r²SCAN run on ordered LiCl0.75Br0.25(010) slab (C2/m), 5.5 Å thin film finished: calculated lowest direct bandgap = 5.127 eV